Calculated properties

r²SCAN+U run on KCe2Br6 [C2/m, No. 12] finished: distance between the nearest cerium and bromine atoms = 2.99 angstrom, distance between the nearest potassium and bromine atoms = 3.32 angstrom
r²SCAN+U+rVV10 run on RbTiCl4 [C2/c, No. 15] finished: distance between the nearest titanium and chlorine atoms = 2.34 angstrom, distance between the nearest rubidium and chlorine atoms = 3.16 angstrom
r²SCAN run on Sr2SF2 [P-3m1, No. 164] finished: distance between the nearest strontium and fluorine atoms = 2.49 angstrom, distance between the nearest strontium and sulfur atoms = 2.99 angstrom
r²SCAN run on ScMg3Pd6 [P2_1/m, No. 11] finished: distance between the nearest magnesium and palladium atoms = 2.65 angstrom, distance between the nearest scandium and palladium atoms = 2.69 angstrom
r²SCAN run on Eu(IO3)2 [C2/c, No. 15] finished: distance between the nearest iodine and oxygen atoms = 1.82 angstrom, distance between the nearest europium and oxygen atoms = 2.58 angstrom
r²SCAN+rVV10 run on Cs2CrU2S6 [C2/m, No. 12] finished: distance between the nearest chromium and sulfur atoms = 2.48 angstrom, distance between the nearest uranium and sulfur atoms = 2.70 angstrom, distance between the nearest cesium and sulfur atoms = 3.46 angstrom
r²SCAN run on NiRhZnGa [Pmmm, No. 47] finished: distance between the nearest nickel and zinc atoms = 2.54 angstrom, distance between the nearest rhodium and gallium atoms = 2.54 angstrom
r²SCAN run on V6Mn7 [R-3m, No. 166] finished: minimum V–V interatomic distance = 2.14 angstrom, minimum Mn–Mn interatomic distance = 2.37 angstrom, distance between the nearest vanadium and manganese atoms = 2.62 angstrom
r²SCAN run on Ca3Ag3Ga [C2/m, No. 12] finished: distance between the nearest silver and gallium atoms = 2.58 angstrom, minimum Ag–Ag interatomic distance = 2.78 angstrom, distance between the nearest calcium and silver atoms = 3.14 angstrom
r²SCAN run on Mo2Ni6Rh [C2/m] finished: distance between the nearest molybdenum and nickel atoms = 2.49 angstrom, minimum Ni–Ni interatomic distance = 2.52 angstrom, distance between the nearest nickel and rhodium atoms = 2.57 angstrom
r²SCAN run on bct Sn [I4/mmm, No. 139] finished: minimum Sn–Sn interatomic distance = 3.31 angstrom
r²SCAN run on Ta8N [P4_2/mnm, No. 136] finished: distance between the nearest tantalum and nitrogen atoms = 2.06 angstrom, minimum Ta–Ta interatomic distance = 2.78 angstrom
r²SCAN run on La2TiIr4Ga3 [P-4m2, No. 115] finished: distance between the nearest iridium and gallium atoms = 2.49 angstrom, distance between the nearest titanium and iridium atoms = 2.57 angstrom, distance between the nearest lanthanum and gallium atoms = 3.22 angstrom
r²SCAN run on K3Ge(OH)S3·H2O [P-1] finished: distance between the nearest oxygen and hydrogen atoms = 0.98 angstrom, distance between the nearest germanium and oxygen atoms = 1.84 angstrom, distance between the nearest germanium and sulfur atoms = 2.19 angstrom, distance between the nearest potassium and oxygen atoms = 2.78 angstrom
r²SCAN run on Pt4Cu [R-3m, No. 166] finished: distance between the nearest platinum and copper atoms = 2.62 angstrom, minimum Pt–Pt interatomic distance = 2.74 angstrom
r²SCAN run on NbPd15Sn4 [P4/mmm] finished: distance between the nearest niobium and palladium atoms = 2.75 angstrom, minimum Pd–Pd interatomic distance = 2.75 angstrom, distance between the nearest palladium and tin atoms = 2.78 angstrom
r²SCAN run on WCr4Ir [F-43m] finished: minimum Cr–Cr interatomic distance = 2.34 angstrom, distance between the nearest tungsten and chromium atoms = 2.77 angstrom, distance between the nearest chromium and iridium atoms = 2.78 angstrom
r²SCAN+rVV10 run on La10Se19 [P4_2/n, No. 86] finished: minimum Se–Se interatomic distance = 2.51 angstrom, distance between the nearest lanthanum and selenium atoms = 3.03 angstrom
r²SCAN run on YAg2SnS4 [P2/m, No. 10] finished: distance between the nearest tin and sulfur atoms = 2.72 angstrom, distance between the nearest yttrium and sulfur atoms = 2.74 angstrom, distance between the nearest silver and sulfur atoms = 2.76 angstrom
r²SCAN run on TiPdCuZn [F-43m, No. 216] finished: distance between the nearest palladium and zinc atoms = 2.63 angstrom, distance between the nearest titanium and copper atoms = 2.63 angstrom, distance between the nearest titanium and palladium atoms = 2.63 angstrom
r²SCAN run on La4ZrZn5 [P4/mmm, No. 123] finished: minimum Zn–Zn interatomic distance = 2.77 angstrom, distance between the nearest zirconium and zinc atoms = 2.93 angstrom, distance between the nearest lanthanum and zinc atoms = 3.21 angstrom
r²SCAN run on K2AuO2 [I4/mmm, No. 139] finished: distance between the nearest gold and oxygen atoms = 1.92 angstrom, distance between the nearest potassium and oxygen atoms = 2.68 angstrom
r²SCAN run on NbPt5Cu [P4/mmm, No. 123] finished: distance between the nearest platinum and copper atoms = 2.53 angstrom, distance between the nearest niobium and platinum atoms = 2.76 angstrom, minimum Pt–Pt interatomic distance = 2.76 angstrom
r²SCAN run on Ti6TaSn3 [P21/m] finished: distance between the nearest titanium and tin atoms = 2.77 angstrom, distance between the nearest titanium and tantalum atoms = 2.78 angstrom, minimum Ti–Ti interatomic distance = 2.82 angstrom
r²SCAN run on Nb2W3Mo2 [R-3m, No. 166] finished: distance between the nearest niobium and molybdenum atoms = 2.74 angstrom, distance between the nearest tungsten and molybdenum atoms = 2.74 angstrom
r²SCAN run on Cu3Au-type NbIr3 finished: distance between the nearest niobium and iridium atoms = 2.76 angstrom
r²SCAN run on Sr3Sn2N2 [I4/mmm, No. 139] finished: distance between the nearest tin and nitrogen atoms = 2.05 angstrom, distance between the nearest strontium and nitrogen atoms = 2.54 angstrom, distance between the nearest strontium and tin atoms = 3.48 angstrom
r²SCAN+U run on olivine-type CaCoGeO4 finished: distance between the nearest germanium and oxygen atoms = 1.75 angstrom, distance between the nearest cobalt and oxygen atoms = 2.13 angstrom, distance between the nearest calcium and oxygen atoms = 2.29 angstrom
r²SCAN+rVV10 run on Rb4FeSe4 [P4_2/nmc, No. 137] finished: distance between the nearest iron and selenium atoms = 2.34 angstrom, distance between the nearest rubidium and selenium atoms = 3.47 angstrom
r²SCAN+rVV10 run on KTlAgCl3 [P21/m] finished: distance between the nearest silver and chlorine atoms = 2.54 angstrom, distance between the nearest thallium and chlorine atoms = 3.04 angstrom, distance between the nearest potassium and chlorine atoms = 3.06 angstrom
r²SCAN+rVV10 run on BaLa2MnSe5 [I4/mcm, No. 140] finished: distance between the nearest manganese and selenium atoms = 2.44 angstrom, distance between the nearest lanthanum and selenium atoms = 2.93 angstrom, distance between the nearest barium and selenium atoms = 3.54 angstrom
r²SCAN run on Hf2WGa2 [P4/mbm, No. 127] finished: minimum Ga–Ga interatomic distance = 2.46 angstrom, distance between the nearest hafnium and gallium atoms = 2.64 angstrom, distance between the nearest tungsten and gallium atoms = 2.72 angstrom